Computed values

formula; symmetry; system; theory; result
MnPd4Al5 (110) surface; P4/mmm; 6.4 Å thick layer; r²SCAN; "density of states within about 0.2 eV of the Fermi level 0.452 states/eV per atom; spin polarisation near the Fermi level -11.14 %; largest spin moment on one atom 3.987 μB"
Nb3V5 (100) surface; Cmmm; 7.8 Å thick layer; r2SCAN+D3(BJ)-ATM; density of states within about 0.2 eV of the Fermi level 1.027 states/eV per atom